Computed values

At the HISS level, H-decorated O vacancy near the interface of amorphous ZrO2 on amorphous Al2O3 (0.6 Å deep in a-ZrO2, measured from interface 1) (remark: one site in one model; shallow levels aren't counted; the passivant doesn't stay bonded at the defect; a nearby site is lower; a lower state of another sort isn't counted; includes a wider rearrangement of the stack; its depth differs with its charge) shows an equilibrium charge state for EF = E_VBM of a-ZrO2 of 3 e and a stable charge state at the CBM of amorphous ZrO2 of -1 e.
According to TASK, interstitial oxygen near the interface between amorphous ZrO2 and the underlying amorphous SiO2 (depth of 0.8 Å in amorphous ZrO2 from interface 1, 2 O neighbor(s) in charge state +2, 3 Zr neighbor(s) in charge state -2) (remark: one site in one model; shallow levels aren't counted; the defect moves or rebonds away from this site; its depth differs with its charge) has an equilibrium charge state for EF = E_VBM of a-ZrO2 of 2 e and a stable charge state at the CBM of amorphous ZrO2 of -2 e.